Calculated properties

Calculations on gaseous SiCl2(SMe2) (name: dichloro(dimethyl sulfide)silicon) with G0W0@ωB97X-D3(BJ)//ωB97X-D3(BJ) (remark: not checked against measurements) yield a binding energy of occupied level 15 (counted from the highest, with levels of like energy grouped) of 20.9 eV, a binding energy of occupied level 16 (counted from the highest, with levels of like energy grouped) of 23.9 eV, a binding energy of occupied level 17 (counted from the highest, with levels of like energy grouped) of 24.1 eV, a binding energy of occupied level 18 (counted from the highest, with levels of like energy grouped) of 24.7 eV and a binding energy of occupied level 19 (counted from the highest, with levels of like energy grouped) of 26.4 eV.